Calculations on Sb(0001) [R-3m] on MgI2(0001) [P-3m1], coincidence cell 2 with r2SCAN+rVV10 yield a shortest distance across the interface of 3.89 Å and an interface dipole of 0.209 eV.
Calculations on SrCl2(110) [Fm-3m] on SiO2(01-11) [P3221] with r2SCAN+rVV10 yield a shortest distance across the interface of 2.09 Å.
Calculations on Au(111) [Fm-3m] on ZnS(111)B [F-43m], coincidence cell 3 with r2SCAN+rVV10 yield a shortest distance across the interface of 2.47 Å and an interface dipole of 0.450 eV.
With r2SCAN+rVV10, we obtain for YB6(111) [Pm-3m] on CaPdF6(01-12) [R-3] a shortest distance across the interface of 1.38 Å and an interface dipole of -2.39 eV.
With r2SCAN+rVV10, we obtain for MgO(100) [Fm-3m] on SiO2(001) [I-42d] a shortest distance across the interface of 1.64 Å.
With r2SCAN+rVV10, we obtain for Pnma NiGe(001) on Fm-3m CaS(100) a shortest distance across the interface of 2.40 Å and an interface dipole of 1.43 eV.
With r2SCAN+rVV10, we obtain for Ag(111) [Fm-3m] on CdF2(111) [Fm-3m], coincidence cell 2 a shortest distance across the interface of 2.43 Å and an interface dipole of -0.323 eV.
Calculations on ScRh3(111) [Pm-3m] on AlN(11-20) [P63mc] with r2SCAN+rVV10 yield a shortest distance across the interface of 2.13 Å and an interface dipole of 0.0802 eV.
Calculations on SrMg(110) [Pm-3m] on MgAl2O4(110) [Fd-3m] with r2SCAN+rVV10 yield a shortest distance across the interface of 2.03 Å and an interface dipole of -0.0399 eV.
With r2SCAN+rVV10, we obtain for Fm-3m BaO(100) on Cmc21 Bi2SiO5(100) a shortest distance across the interface of 2.16 Å and an interface dipole of -3.49 eV.
Calculations on TiAl3(001) [I4/mmm] on InP(100) [F-43m] with r2SCAN+rVV10 yield a shortest distance across the interface of 2.43 Å.
Calculations on Sc5Si3(0001) [P63/mcm] on CaI2(0001) [P-3m1] with r2SCAN+rVV10 yield a shortest distance across the interface of 3.19 Å and an interface dipole of -0.516 eV.
Calculations on TiSi2(010) [Cmcm] on KZnF3(100) [Pm-3m] with r2SCAN+rVV10 yield a shortest distance across the interface of 2.03 Å and an interface dipole of -0.0499 eV.
With r2SCAN+rVV10, we obtain for Si2N2O(110) [Cmc21] on C(110) [Fd-3m], coincidence cell 2 a shortest distance across the interface of 1.39 Å.